When Sc on Al's site next to Ti on Al's site in wurtzite AlN (space group P63mc) (charge 0, spin 1/2, about Cs symmetry, nucleus: Al with 4 N at 1.87 to 1.89 Å, 3.23 Å from the atom with the most spin, mean of 2 alike) is calculated with r²SCAN on HSE06 geometries, the ²⁷Al CQ is -2.13 MHz and the local spin population from Voronoi analysis is 0.004 electrons.
When the Al-Ga pair (Al_{Si}–Ga_{Si}) in low quartz (silicon(IV) oxide) (minimum-energy configuration at every charge state) is calculated with DD-r²SCAN (remark: the supercell may bias an open shell's anisotropy; not checked against measurements), the lowest eigenvalue of the elastic dipole tensor in charge state -1, with the Fermi level at the VBM (positive for lattice expansion) is 1.0 eV, the intermediate principal value of the elastic dipole tensor (positive = expansive) for charge state -1, Fermi level at the VBM is 3.5 eV and the P_max(q = -1, EF = E_VBM), largest eigenvalue of the elastic dipole tensor (positive = expansion) is 7.8 eV.
We ran LAK on r²SCAN geometries on an O atom (bonded to 3 Ga; 2.95 Å from the defect) at interstitial H (charge +1; as a hydroxyl; nearest metals Ga at 2.5 Å, Ga at 2.6 Å, Ga at 2.7 Å, Zn at 2.9 Å and Ga at 2.9 Å) in amorphous GaZnO_x (Ga/Zn = 2/1) (remark: such values missed their lab check; a learned potential made the glass; includes a lasting rearrangement of the glass) and found that its ¹⁷O C_Q is 5.65 MHz.
We ran B3LYP-D4/C-PCM on the aqueous cleavage of the Mo-O bond of MoO2(OH)-OMoO2OH (a cluster model of MoO3) by OH⁻ (6 further explicit waters, etchant at 1 mol/L, hydrolysis) (remark: this method missed its lab check; the metal has fewer neighbors than in many solids, so may react far more easily than its film; the metal may hold too few waters; ωB97M-V's barriers on metals are below measured ones; forms with a further bridge, which can be much lower, were left out) and found that its Gibbs energy change at 25 °C on going from the structure at the foot of the ωB97M-V barrier to the one at its top is 25.9 kJ mol⁻¹.
When an ordered monolayer of the phosphonic acid C6H2F5O3P (R-PO(OH)2 → RPO3H* + ½ H2, R = pentafluorophenyl) on pristine Ru(0001) (surface density 3.17 molecules per nm², 2 in each cell) is calculated with rev-vdW-DF2 (remark: this kind of calculation missed its lab check; such changes were mostly too negative), the ΔΦ is -0.80 eV.
We ran optB88-vdW//rev-vdW-DF2 on CHOH adsorbed on Cl-precovered Mo(321) with 7.2 Cl atoms per nm² (surface cell area 1.11 nm²) (remark: the same calculation in rev-vdW-DF2 missed its lab check on clean surfaces) and found that its E_f [CH4(g)/H2O(g)/H2(g) reference] is 1.29 eV and its shift in adsorption energy vs. the clean surface (positive if weaker) is 0.36 eV.
When the C-Ge pair (C_{Al}–Ge_{Al}) in α-aluminum(III) oxide (space group R-3c) (charge 0, atom: Al with 6 O at 1.86 to 2.19 Å and 1 C at 2.10 Å, 2.1 Å from the defect) is calculated with HSE06 ΔSCF on r²SCAN geometries (remark: such values missed their lab check, which had only other elements), the ΔEB(Al 2p) relative to the perfect crystal is -0.13 eV.
We ran RPBE on r²SCAN+rVV10 geometries on one Ga atom on free-standing monolayer 1H-WSe2 with two neighbouring empty Se columns (remark: the same calculation in r2SCAN+rVV10 missed its lab check) and found that its binding energy at the most stable site, relative to the free atom (positive = bound) is 1.46 eV, its ETS (through-sheet penetration, free atom = 0) is -0.54 eV, its energy of the most strongly bound site measured from the adatom state on the pristine sheet is -0.99 eV and its transition-state energy for passing through the sheet, relative to an adatom on the pristine sheet is -0.07 eV.
We ran HSE06 on r²SCAN geometries on a Ga atom (bonded to 4 O; 2.82 Å from the defect) at an O vacancy (charge 0; the missing O was bonded to 3 Ga and 1 Zn; nearest metals Ga at 1.4 Å, Ga at 1.8 Å, Zn at 2.6 Å, Ga at 2.8 Å and Ga at 3.5 Å) in amorphous Ga-Zn oxide (Ga:Zn = 5:1) (remark: such values missed their lab check; a learned potential made the glass; includes a lasting rearrangement of the glass) and found that its ⁷¹Ga NMR quadrupolar coupling parameter C_Q is 24.3 MHz.
We ran HSE06 on r²SCAN geometries on an O atom (bonded to 1 In and 2 Ga; 2.69 Å from the defect) at an O vacancy (charge 0; the missing O was bonded to 3 In and 1 Ga; nearest metals In at 1.8 Å, In at 2.0 Å, Ga at 2.1 Å, In at 2.7 Å and Ga at 3.7 Å) in amorphous InGaO_x (In/Ga = 3/1) (remark: such values missed their lab check; a learned potential made the glass; it may ionize in a larger cell) and found that its ¹⁷O C_Q is 5.45 MHz.
We ran HSE06 hybrid DFT on interstitial Ta in zinc-blende GaAs (space group F-43m) (in its lowest form at each charge) (remark: a charge isn't stable at this strain) and found that its ΔE^f (q = 0, hydrostatic, ΔV/V0 = +1.5%) is -80 meV, its change in defect formation energy at +2% biaxial strain in the (001) plane, most favorable orientation, charge state 0 is -134 meV and its change in defect formation energy at +1% strain under uniaxial stress along [110] for charge state 0, most favorable orientation is -54 meV.
When TiO2 (anatase, 24 f.u.) with 2 of the Ti sites occupied by In and 1 of the O sites vacant (most stable arrangement identified, cell fully relaxed at 0 GPa) is calculated with DFT (PBEsol) (remark: the same calculation in r2SCAN+rVV10 missed its lab check; the rutile cell can't hold a distortion that may lower it; these methods wrongly put other TiO2 phases below rutile), the E − E_rutile is -44.2 meV per formula unit.
When the reaction Al(C2H5)2(Cp)* → Al(C2H5)2* + (Cp)* on Al-terminated D023-ZrAl3(110) is calculated with harmonic transition-state theory on r²SCAN+rVV10//rev-vdW-DF2 (remark: the same calculation in rev-vdW-DF2 missed its lab check on barriers; a reactant or product has no intact minimum), the log10 of the forward rate constant in s⁻¹ at 200 °C is 6.9, the log10 of the forward rate constant in s⁻¹ at 300 °C is 8.0, the log10 of the forward rate constant in s⁻¹ at 400 °C is 8.8 and the log10 of the reactive sticking probability at 300 °C is 0.0.
When the second intermediate in the aqueous cleavage of the Si-N bond of SiF2-NH in the ring SiF2NH(SiH2NH) (a cluster model of silicon nitride) by HF2⁻ (3 further explicit waters, etchant at 1 mol/L, associative path; at this point: adduct) is calculated with ωB97M-V/SMD//B3LYP-D4, the Si-N Wiberg bond order (bond to the leaving group) is 0.79, the IAO partial charge of the central Si is 1.96 e and the net atomic charge of the leaving N from IAO population analysis is -1.19 e.
We ran PBE0-D3(BJ)//ωB97X-D3(BJ) on the gas-phase ligand-exchange reaction TaBr5 + BCl3 → TaBr4Cl + BBrCl2 (remark: not checked against measurements) and found that its relative enthalpy ΔH of the singlet TS in step 2 of 2 at 298 K (separated reactants as zero) is 6.6 kJ mol⁻¹.
We ran DD-r²SCAN on As on O's site in monoclinic ZrO2 (space group P21/c) (on the O site with 3 Zr neighbours at a mean 2.09 Å, net spin 0 μB at charge +5 and 1 μB at charge +4, in a metastable form at charge +4) (remark: it has rearranged away from the named sites; one charge is never the lowest (negative U); such values missed their lab check) and found that its free-to-bound emission linewidth at 0 K (electron capture in charge state +5) is 0.48 eV.